Calculated properties

Al1 B2 Ga1 N4 (Amm2, no. 38) by WC → electron effective mass 0.49 m_e
Au1 Cl2 I1 Rb4 (P2/m, no. 10) by SOGGA (remark: doubtful) → electron effective mass 0.72 m_e